Calculated properties

compound	space group	system	theory	theoretical band gap [eV]
NaRhSe2	R-3m, rhombohedral	-	PBEsol	0.50
MnIr5	Cmmm, orthorhombic	-	PBEsol	0.00
Rh2SnSiS2	P-1, triclinic	(4,4) superlattice	HSE06	0.26
CoNiSi2	Pmm2, orthorhombic	(1,1) superlattice	PBEsol	0.00
CsKNbVN4	F-43m, cubic	(1,1) superlattice	AM05	1.05
In3AsSb2	F222, orthorhombic	-	r2SCAN+SOC	0.00
K2Ga2O2TeS	Pmm2, orthorhombic	(2,2) superlattice	LAK	0.00
PtWSe4	R-3m, rhombohedral	(1,1) superlattice	rev-vdW-DF2	0.00
Hg4SrBi2	R-3m, rhombohedral	-	HSE06	0.00
MgHfZrIn	Pmmm, orthorhombic	(2,2) superlattice	HSE06	0.00
CsRb2Au3As2	R-3m, rhombohedral	-	SCAN0	2.64
NbNi2	Immm, orthorhombic	-	PBEsol+DMFT	0.00